Simulation summary

gaseous GeF(hmds), name: (bis(trimethylsilyl)amido)fluorogermanium
functional: ωB97M-V without VV10//ωB97X-D3(BJ)
remark: not checked against measurements
mean static electronic polarizability: 23.5 Å³